r2SCAN predicts that a neutral Ni-on-Zn antisite in Zr3Ir2NiZn2Ga in Cm (27-atom cell) has a DOS near EF (about ±0.4 eV) of 0.654 states/eV per atom.

r2SCAN predicts that Tiᵢ× in hexagonal Ti₆PtSn₂ in P6̄2m, No. 189 (27-atom cell) has a DOS near EF (about ±0.4 eV) of 0.958 states/eV per atom.

BEEF-vdW predicts that V_{Si}× (site 2 of 3) in tetragonal Ca₂CoPt₃Si₄ in P4̄m2, No. 115 (30-atom cell) has a DOS near EF (about ±0.4 eV) of 0.517 states/eV per atom, a spin polarisation in the vicinity of the Fermi level of 3.88 % and a maximum local spin moment of 0.708 μB.

r²SCAN+rVV10+SOC predicts that a neutral Al vacancy in BaZn2Al in R-3m (32-atom cell) has a DOS near EF (about ±0.4 eV) of 0.614 states/eV per atom.

LDA+U predicts that LaTiSnO6 in I-4 has a DOS near EF (about ±0.4 eV) of 0.678 states/eV per atom.

BEEF-vdW predicts that Sb_{Sn} (next to 6 Au, 2 In and 2 Pd) in monoclinic PdAu₄InSn₂ in Pm, No. 6 (1 in 8) has a DOS near EF (about ±0.4 eV) of 0.342 states/eV per atom.

rMS-RPBEl gives Pt_{Ag} in orthorhombic Ca₂AgSi₃ in Fmmm, No. 69 (1 in 4) a DOS near EF (about ±0.4 eV) of 0.231 states/eV per atom.

LDA gives Si_{Mg}× (site 2 of 2) in tetragonal Mg₂YSi₂ in P4/mmm, No. 123 (30-atom cell) a DOS near EF (about ±0.4 eV) of 0.388 states/eV per atom.

HSE06 gives Ge substituting for Al in HfNb2Al2 in P4/mbm (1 in 12) a DOS near EF (about ±0.4 eV) of 0.444 states/eV per atom.

LDA predicts that Sb substituting for S (site 6 of 8) in Ta2WVS8 in P3m1 (1 in 24) has a DOS near EF (about ±0.4 eV) of 0.667 states/eV per atom, a spin polarisation in the vicinity of the Fermi level of -0.73 %, a total spin magnetic moment of the cell of 0.815 μB and a maximum local spin moment of 0.243 μB.

N12 gives V_{Cu}× (9-fold site) in hexagonal MgLaCu in P6̄2m, No. 189 (27-atom cell) a DOS near EF (about ±0.4 eV) of 1.023 states/eV per atom.

PBEsol gives tetragonal MgY₄Ga₃ in P4/mmm, No. 123 a DOS near EF (about ±0.4 eV) of 0.559 states/eV per atom.

SG4 gives monoclinic Rb₂NbBr₂I₄ in C2/m, No. 12 a DOS near EF (about ±0.4 eV) of 0.773 states/eV per atom.

rev-vdW-DF2 predicts that Cuᵢ× in tetragonal CuMnTe₂ in P4̄m2, No. 115 (32-atom cell) has a DOS near EF (about ±0.4 eV) of 0.405 states/eV per atom, a spin polarisation in the vicinity of the Fermi level of 73.59 %, a total spin magnetic moment of the cell of 32.97 μB and a maximum local spin moment of 3.922 μB.

r²SCAN+D3(BJ) gives V_{Ta}× (next to 4 Se and 2 Te) in monoclinic ordered TaMoSe₃.₅Te₀.₅ in Pm, No. 6 (24-atom cell) a DOS near EF (about ±0.4 eV) of 0.458 states/eV per atom.

LDA predicts that MoTa2AlC3 in Cm has a DOS near EF (about ±0.4 eV) of 0.379 states/eV per atom.

HSE06 gives tetragonal ordered Zr₄Mo₀.₅W₀.₅Ge₃ in I4̄2m, No. 121 a DOS near EF (about ±0.4 eV) of 0.397 states/eV per atom and a Zr₄MoGe₃–Zr₄WGe₃ mixing energy (I4/mcm endmembers as reference) of -0.296 meV per atom.

r²SCAN+D3(BJ) predicts that monoclinic Ti₃Bi in C2, No. 5 has a DOS near EF (about ±0.4 eV) of 0.961 states/eV per atom.

AM05 gives Ta_{Nb} (5-fold site) in orthorhombic BaNb₄O₆ in Cmmm, No. 65 (1 in 12) a DOS near EF (about ±0.4 eV) of 0.272 states/eV per atom.

PBEsol predicts that Cu_{Al}× (next to 2 Al, 4 Cu, 3 Nb and 3 Ta) in orthorhombic ordered Ta₀.₅Nb₀.₅CuAl in Amm2, No. 38 (36-atom cell) has a DOS near EF (about ±0.4 eV) of 0.763 states/eV per atom.

HSE06 predicts that Mo_{Nb} (3-fold site) in rhombohedral HfNb₂WC₃ in R3m, No. 160 (1 in 14) has a DOS near EF (about ±0.4 eV) of 0.207 states/eV per atom.

PBEsol gives Ge_{In} (site 1 of 2) in tetragonal Pt₁₂PdIn₃ in P4/mmm, No. 123 (1 in 6) a DOS near EF (about ±0.4 eV) of 0.819 states/eV per atom.

LDA predicts that O_{S} (3-fold site) in rhombohedral Ir₃S₈ in R3̄, No. 148 (1 in 24) has a DOS near EF (about ±0.4 eV) of 0.253 states/eV per atom.

PBEsol predicts that Fe3CoNi12 in Amm2 has a DOS near EF (about ±0.4 eV) of 0.985 states/eV per atom, a spin polarisation in the vicinity of the Fermi level of -60.76 %, a maximum local spin moment of 2.826 μB and a CoNi₃–FeNi₃ mixing energy (I4/mmm endmembers as reference) of 1.853 meV per atom.

OFR2 gives cubic Cu₇Ge in Fm3̄m, No. 225 (remark: doubtful) a DOS near EF (about ±0.4 eV) of 0.308 states/eV per atom.

mBEEF predicts that rhombohedral CuSn₂SeS₃ in R3̄m, No. 166 has a DOS near EF (about ±0.4 eV) of 0.373 states/eV per atom.

mBEEF predicts that P_{N} in tetragonal SrLaRh₂N₂ in P4̄m2, No. 115 (1 in 8) has a DOS near EF (about ±0.4 eV) of 0.394 states/eV per atom.

r²SCAN+SOC gives orthorhombic HfAgAu₃ in Amm2, No. 38 a DOS near EF (about ±0.4 eV) of 0.404 states/eV per atom.

PBEsol predicts that tetragonal NiSi₂ in I4/mmm, No. 139 (under -0.75% of biaxial strain in the (001) plane) has a DOS near EF (about ±0.4 eV) of 0.288 states/eV per atom.

PBEsol predicts that tetragonal UNiB₄ in I4/mmm, No. 139 has a DOS near EF (about ±0.4 eV) of 0.957 states/eV per atom, a spin polarisation in the vicinity of the Fermi level of 26.35 % and a maximum local spin moment of 0.805 μB.

optPBE-vdW predicts that monoclinic Fe₃Co₄Pt₃Ni₂ in Pm, No. 6 has a DOS near EF (about ±0.4 eV) of 1.052 states/eV per atom, a spin polarisation in the vicinity of the Fermi level of -54.65 % and a maximum local spin moment of 2.776 μB.

r2SCAN gives Ta_{V} in triclinic VMo₂S₄ in P1̄, No. 2 (1 in 4) (remark: doubtful: the cells may differ in a second way, such as a distortion that only some of them made, so their differences needn't come from the stated change) a DOS near EF (about ±0.4 eV) of 0.353 states/eV per atom.